First-principles data

Within r²SCAN, a La_Al center in alpha-Al2O3 (space group R-3c, No. 167) (charge 0) (remark: such values missed their lab check, which had only other elements) is found to have an initial-state Al 2p binding-energy shift from the perfect crystal (mean over 3 atoms 3.0 Å from the defect's centre) of -0.01 eV and an initial-state Al 2p binding-energy shift from the perfect crystal (one atom 3.1 Å from the defect's centre) of -0.23 eV.